tetragonal bismuth oxychloride, [110] axis strained uniaxially by +4.5%
functional: DFT-LDA
computed minimum vertical band gap: 2.402 eV
experiment: unstrained BiOCl (P4/nmm): smallest direct gap 3.5 eV (298 K, optical absorption)

Sn2S3Se in Cm, monoclinic, ε_biax = +1.5% in the (100) plane
functional: HSE06@PBE
computed minimum vertical band gap: 1.813 eV